DFT results

ScMn2Ga5 (space group I4/mmm) | r²SCAN | shear elastic modulus: 64 GPa | modulus of elasticity in tension: 154 GPa